DFT results

trigonal ordered Ta0.5Nb0.5MoCo4 in #156, +1% uniaxial strain along [1-100] / MACE-MPA-0 (machine-learned potential) / volume: 12.6 Å³ per atom
rhombohedral AsB6N5 in #155, at 4.5 GPa / GLLB-SC / theoretical smallest direct gap: 2.977 eV
PbSb2O6-type NiO6Sb2 / SevenNet-0 (machine-learned potential) (remark: without LO-TO splitting) / top optical phonon: 617 cm⁻¹
trigonal ordered Ge0.5625Si0.4375 in #156, +0.5% biaxial strain in the (10-10) plane / GGA-PBE (remark: doubtful: the gap is so narrow that the bands may be crossed or inverted) / theoretical band gap: 0.12 eV